{"compound": "TiN (100), bare", "system": "tricarbonyl(trimethylenemethane)ruthenium adsorbed on a full inhibitor layer of methanesulfonic acid (bound by MeSO3H → CH3SO3* + ½ H2; 5.6 per nm²), 1.78 nm² periodic slab, gas held at 10 Pa", "method": "transition-state theory on rev-vdW-DF2//r2SCAN+rVV10", "remark": "not checked against measurements; its electronic state is in doubt; with estimated vibrations", "log10 θeq of the intact molecule at 250 °C, neglecting reactions": -11.3}
{"compound": "bare Cu(111)", "system": "tricarbonyl(trimethylenemethane)ruthenium adsorbed on a full inhibitor layer of butyl(dimethylamino)dimethylsilane (bound by SiMe2(nBu)(NMe2) → SiC8H20N* + ½ H2; 1.3 per nm²), 1.48 nm² cell, gas at 10 Pa", "method": "transition-state theory on optB88-vdW//r2SCAN+rVV10", "remark": "not checked against measurements; with estimated vibrations", "log10 θeq of the intact molecule at 250 °C, neglecting reactions": -6.4}